Computed values

[PBEsol+SOC] FeAgS₂ (I4̄): net magnetic moment μ = 0.00 μB/atom
[GGA-PBEsol] AlPd₂Fe₂ (R3̄m), lattice fixed to that of Fe₂Co₂Al: net magnetic moment μ = 0.92 μB/atom
[HSE] Sc3Co2Ga (P4/mmm), -2.4% uniaxial strain along [001]: net magnetic moment μ = 0.25 μB/atom
[GGA-PBEsol] Ta5Co (Cmmm): net magnetic moment μ = 0.09 μB/atom
[PBEsol+U] MnLiCsTe₂ (I4̄m2), (001)-plane biaxial strain: +1.6%, cell clamped out of plane (remark: not the ground state): net magnetic moment μ = 1.00 μB/atom
[GGA-PBEsol] VSe₂ (Pnma): net magnetic moment μ = 0.32 μB/atom
[LDA] L12 Pt₃Ni (remark: doubtful): net magnetic moment μ = 0.26 μB/atom
[GGA-PBEsol] AgMnSc₂C (P4/mmm), +0.5% [001] uniaxial strain: net magnetic moment μ = 0.00 μB/atom
[WC] CoNb₂ (I4/mmm): net magnetic moment μ = 0.21 μB/atom
[LDA] TiSc (P3̄m1), (4,4) superlattice: net magnetic moment μ = 0.00 μB/atom
[WC] Co₂Si (Fm3̄m) (remark: doubtful): net magnetic moment μ = 0.11 μB/atom
[HSE] CrSn4 (Im-3m), on the lattice of CrAl4: net magnetic moment μ = 0.48 μB/atom